DFT results

LDA on r2SCAN+rVV10 geometries run on t-Hf0.5Zr0.5O2 (100) slab in vacuum (P42/nmc, 8 cation layers), indexed on a 3.6 × 3.6 × 5.2 Å cell, Hf and Zr in alternate planes, with 3 H2O taken up on each face per 37 Å² cell (remark: the same calculation in r2SCAN+rVV10 missed its lab check; it may have no barrier to the lower form; rough, as the bare film leaves this phase; only metastable) finished: binding energy per adsorbed H2O relative to the pristine film (negative for favorable binding) = -1.537 eV
one-shot HSE06 on r2SCAN+rVV10 orbitals and geometries run on slab model of the orthorhombic Pca21 HfO2 (001) surface (free-standing, 12 cation layers), polar axis c, 1×2 cell, with 1 × (O²⁻ added on the positive face and O²⁻ taken off on the negative face) per 52 Å² cell (remark: not checked against measurements; rough, as the bare film leaves this phase) finished: formation energy per surface charge pair, referenced to the bare film (negative values are favorable) = 2.677 eV